Computed values

Formula, Space group, System, Theory, Remark, As 3d XPS chemical shift relative to the defect-free host [eV]
zinc-blende gallium arsenide, "F4̄3m, No. 216", "missing arsenic atom adjacent to a silicon-for-gallium substitution, charge 0, atom: As with 1 Si at 2.46 Å and 3 Ga at 2.46 to 2.47 Å, 2.5 Å from the defect", PBEsol ΔSCF on r2SCAN geometries, such values missed their lab check; one k-point can split like atoms by about 0.3 eV, 0.01